First-principles data

r²SCAN+rVV10 gives the (110) facet of francium iron fluoride (Fr3FeF6) in Fm-3m (6.8 Å thin film) a conduction band minimum below the vacuum level of 2.60 eV.

r2SCAN meta-GGA gives Rb2SiH5F (100) in I4mm (11.4 Å thin film) a surface energy σ of 0.22 J/m2.

LDA+U gives SnSiO4 in Pmmm an atomic volume of 10.1 Å³ per atom.

TPSSh predicts that Y2CI2 in R-3m has a calculated E_gap of 1.04 eV.

HSE06 hybrid DFT predicts that the (110) facet of hafnium titanium nitride (HfTi4N5) in I4/mmm (6.4 Å thin film) has a workfunction of 2.51 eV.

N12-SX gives a neutral selenium antisite on the sulfur site (Se_S) (site 5 of 5) in HfSn3S5Se3 in Pm (36-atom supercell) a calculated largest Eg near the Fermi energy of 1.191 eV and a calculated HOMO-LUMO energy gap ΔEHL of 1.191 eV.

WC predicts that MgHgS2 in Cm (remark: doubtful) has a hole eff. mass (directional harmonic avg.) of 1.179 m0.

HSE06 hybrid DFT gives ZrTiAg8 in C2/m a longitudinal sound speed in the polycrystalline material of 3.908 km s⁻¹, a polycrystalline transverse sound velocity of 1.865 km s⁻¹ and a Debye temperature derived from elastic moduli of 239.0 K.

r²SCAN+rVV10 gives KGeO6I in P312 an atomic volume of 14.4 Å³ per atom.

HSE06 hybrid DFT gives the (10-10) surface of BaNi2Si in R-3m (11.6 Å film) (remark: doubtful: it includes the strain energy of another functional's geometry) a surface energy σ of 1.19 J/m2.

HSE12 predicts that a thin film exposing the (11-20) face of Ba-Mg-Au compound BaMgAu2 (slab thickness of about 14 Å, indexed in the ordered cell, Au atoms nearest the surface replaced with Ag) has a density of states N(E) averaged over approximately EF ± 0.2 eV of 0.446 states/eV per atom.

HSE06 hybrid DFT predicts that the (100) facet of Ti-Ta-W compound TiTaW4 in Cmmm (4.5 Å thin film) has a density of states N(E) averaged over approximately EF ± 0.2 eV of 1.236 states/eV per atom.

PET-OMat-S+D3(BJ) (machine-learned potential) gives Al2Ga3N3As2 in C2 a longitudinal sound speed in the polycrystalline material of 6.452 km s⁻¹, a polycrystalline transverse sound velocity of 3.696 km s⁻¹ and a Debye temperature derived from elastic moduli of 498.9 K.

r2SCAN meta-GGA predicts that the Cr-Rh compound CrRh3 in Pm-3m has an atomic volume of 13.6 Å³ per atom.

r²SCAN+D3(BJ) predicts that Sc2Mo2BC2 in P1 (remark: doubtful: it includes the strain energy of another functional's geometry) has an enthalpy of formation of -0.46 eV/atom.

HSE06 hybrid DFT gives the (110) facet of Mg-Sc-Au compound MgSc3Au2 in P4/mmm (9.7 Å thin film) a density of states N(E) averaged over approximately EF ± 0.2 eV of 0.660 states/eV per atom.

MACE-MPA-0 (machine-learned potential) gives the (10-10) facet of rhodium palladium arsenide (RhPdAs) in P-62m (11.1 Å thin film) a surface energy σ of 1.17 J/m2.

B1WC gives Zn3CdSe4 in Amm2 (remark: doubtful: the k-mesh, or the interpolation on it, may be too coarse) a reflectivity R(λ = 589 nm) of 21.06 %, a n(589 nm) of 2.696 and an extinction coefficient κ (λ = 589 nm) of 0.041.

r2SCAN meta-GGA gives the (11-20) facet of manganese nickel fluoride (MnNiF6) in R-3 (12.4 Å thin film) (remark: doubtful: the gap is so narrow that the bands may be crossed or inverted) a calculated E_gap of 0.12 eV.

BEEF-vdW predicts that dipotassium ditungstate in P21/c has a calculated smallest valence-to-conduction band gap at the same k-point of 3.153 eV.

HSE06 hybrid DFT gives a substitutional barium impurity at the lanthanum site (Ba_La) in La-Ag-Cu-Al compound La2Ag3CuAl4 in C222 (1-in-6 replacement) a substitution energy E_sub of 1.22 eV.

HSE06 hybrid DFT predicts that the (110) facet of Sc-Ti-Ni compound ScTiNi2 in P4/mmm (6.4 Å thin film) has a calculated E_gap of 0.00 eV.

optB88-vdW gives the La-Ir-Ga compound La2Ir2Ga3 in C2/m an enthalpy of formation of -0.68 eV/atom.

r²SCAN+D3(BJ) gives a neutral vacancy on the oxygen sublattice (V_O) (site 2 of 5) in Sn3GeO5 in P21 (36-atom supercell, referenced to the pure elements) an E_form of 3.55 eV.

DFT (PBEsol) predicts that ScSbO4 in P21/c has a bulk modulus B of 184 GPa.

DFT (PBEsol) predicts that a substitutional oxygen impurity at the carbon site (O_C) in Hf3CSb in Cmcm (1-in-6 replacement) has a substitution energy E_sub of -2.59 eV.

SOGGA gives beta-molybdenum digermanide a density of states N(E) averaged over approximately EF ± 0.4 eV of 0.254 states/eV per atom.

r2SCAN meta-GGA gives the (11-20) facet of calcium hafnium nitride (CaHfN2) in R-3m (11.4 Å thin film) a conduction band minimum below the vacuum level of 2.16 eV.

r2SCAN meta-GGA predicts that CeAgCd2 in Fm-3m has a density of states N(E) averaged over approximately EF ± 0.2 eV of 1.518 states/eV per atom, a mean carrier speed at the Fermi energy of 1.553 10⁵ m/s, a spin polarization ratio near the Fermi energy of 74.29 % and a maximum site-projected spin moment of 0.732 Bohr magnetons.

r2SCAN meta-GGA predicts that the Hf-Zr-Ni compound HfZrNi3 in Cmc21 has a mean nearest-neighbour (NN) distance of hafnium for a coordination number of 15 of 2.962 angstrom.

rev-vdW-DF2 gives a sheet of MoSeTe in P63mc (4 layers) (remark: doubtful) a workfunction of 3.69 eV.

r2SCAN meta-GGA predicts that a neutral vacancy on the hydrogen sublattice (V_H) in K3H2F in I4/mmm (30-atom supercell) has a total magnetic moment per cell of 1 Bohr magnetons and a maximum site-projected spin moment of 0.021 Bohr magnetons.